The (10-11) surface of Nd(ClO4)3 [P63/m] (ending in O (out of 4 O) over O (out of ClO), O (out of ClO), Cl (out of ClO), O, Cl (out of ClO), 3 O (out of 4 O) and O, from the bulk band edges) was studied in HSE (remark: 4f levels left out), where its ionisation energy equals 10.22 eV. A random alloy of Ni0.875Cr0.125O [Fm-3m] was studied in r²SCAN+U, where its mean Ni–O NN distance equals 2.10 angstrom and its mean Cr–O NN distance equals 2.12 angstrom. Within r²SCAN with HSE06 band edges, F on O's site in hexagonal BaAl2O4 [P63] (site 6c at -0.0 0.82 0.73, in the growth that favours it most) is found to have a formation energy (EF = Eg/2) of -0.42 eV. A neutral vacant Zn site (Va_Zn) in CaZnSn [P63mc] (Zn-rich chemical potentials) was studied in r²SCAN, where its formation energy E_f equals 0.85 eV. Within HSE, a Li–In defect pair (Li_Ga–In_Ga) in monoclinic gallium oxide is found to have a pair binding energy (positive if bound) for Fermi level in the middle of the gap of 0.00 eV, a pair binding energy (positive if bound) for Fermi level at the conduction band minimum of 0.00 eV and a pair binding energy (positive if bound) for neutral pair from neutral constituents of 0.10 eV. Cr2P5O16 [P2/c] was studied in r²SCAN, where its E above hull equals 1 meV/atom, its cohesive energy (E_coh) equals 5.33 eV per atom and its crystal density equals 2.77 g/cm^3. Vacancy-mediated S diffusion on the O sublattice in hafnium silicate (zircon-type, q=+2) was studied in RPA+ on HSE06's orbitals (remark: this method missed its lab check), where its migration energy for three-dimensional diffusion equals 2.53 eV. Al hopping between interstitial positions in zinc selenide (q=+1) was studied in r²SCAN, where its migration barrier in all three dimensions equals 1.01 eV. Within r²SCAN, a random alloy of PdSi0.75Sn0.25 [Pnma] is found to have an enthalpy of formation of -0.47 eV per atom. Within HSE, a Ga interstitial (Ga_i) in orthorhombic perovskite lanthanum gallate is found to have an ε(+/3+) − Ev of 3.54 eV and an Ec − ε(+/3+) of 1.88 eV. A Si–Mg defect pair (Si_Zr–Mg_Zr) in baddeleyite (zirconia) was studied in HSE, where its net spin moment at charge -2 equals 0 Bohr magnetons. A Li substitutional on Ca (Li_Ca) in ordered Ba1.5Ca0.5Si [Ibam] was studied in HSE, where its ε(−/0) − Ev equals 0.00 eV and its Ec − ε(−/0) equals 0.34 eV. Within r²SCAN, a (0001)-oriented BaCa2MgSi2O8 surface [P-3] (top layer half a plane of BaO2, then Si) is found to have an energy of occupied surface states above the valence band maximum of 0.36 eV, a lowest empty surface level below the bottom of the conduction band of 0.91 eV and a mean tensile surface stress (τ11 + τ22)/2 of 1.5 N/m. a (10-12)-oriented HoAgSn surface [P63mc] (top layer half a plane of Ag, then Sn and 2 Ho and, on the other side, top layer half a plane of Ag, then Sn) was studied in r²SCAN, where its mean surface energy γ equals 1.18 J m-2 and its azimuthally averaged mean surface stress (tensile > 0) equals 0.8 N/m. A Si substitutional on B (Si_B) in silver orthoborate [R-3c] (chemical potentials set by the host's decomposition products) was studied in r²SCAN with HSE06 band edges, where its formation energy (EF = Eg/2) equals 2.80 eV. F on O's site in CaGeO3 wollastonite [P-1] (site 2i at 0.23 0.64 0.54) was studied in r²SCAN with HSE06 band edges, where its luminescence band width at 300 K for capture of a hole by the defect with charge -1 equals 0.74 eV. F vacancy in BaHfF6 [Cmme] (site 16o at 0.19 0.13 0.75) was studied in r²SCAN with HSE06 band edges (remark: further charges may be stable), where its number of unpaired electrons per defect of charge +1 equals 0.00, its number of unpaired electrons per defect of charge 0 equals 1 and its number of unpaired electrons per defect of charge -1 equals 0.00. Within HSE, interstitial N in Sr(SCN)2 [C2/c] is found to have an ε(3−/2−) − Ev of 4.23 eV and an Ec − ε(3−/2−) of 0.78 eV. a (001)-oriented barium pentafluoroaluminate surface [P212121] (top layer 2 F, then Ba, from the bulk band edges) was studied in HSE, where its ionisation energy equals 8.84 eV. The (110) surface of InAlSb2 [I-42d] (ending in Sb over InAl, from the bulk band edges) was studied in r²SCAN+rVV10, where its conduction band minimum below the vacuum level equals 3.80 eV. Within r²SCAN, a (102)-oriented CsV2OS2 surface [P4/mmm] (top layer half a plane of V, then S) is found to have a m_loc of the uppermost V sites of 1.37 Bohr magnetons. a (100)-oriented BiGaAl2O6 surface [C2/c] (top layer AlO2, then O) was studied in r²SCAN, where its energy of occupied surface states above the valence band maximum equals 0.22 eV and its mean tensile surface stress (τ11 + τ22)/2 equals 1.4 N/m. A dilute Bi solute in ZrCuSiAs [P4/nmm] was studied in r²SCAN (remark: it replaces Si), where its solution energy E_sol at solute saturation equals 1.76 eV and its relaxation volume ΔV_rel equals 13.6 Å³ per solute atom. A F substitutional on S (F_S) in AuInS [P21/c] (growth conditions most conducive to defect formation) was studied in r²SCAN with HSE06 band edges, where its defect formation energy at the valence band maximum (q = +1) equals 0.11 eV, its defect formation energy at the valence band maximum (q = 0) equals 1.48 eV and its defect formation energy at the valence band maximum (q = -1) equals 2.89 eV.